Computed values

boron phosphide layer on MoSSe (Se bottom, Mo middle, S top) in AbA Ac stacking, stacking notation starts at the bottom, capitals mark anions, common in-plane lattice imposed on the layers by optB86b-vdW (remark: not checked against measurements; sensitive to the choice of valence shells) => ΔE relative to AbA Ba stacking 26.57 meV per unit cell, spacing of the atomic planes bounding the van der Waals gap 3.637 Å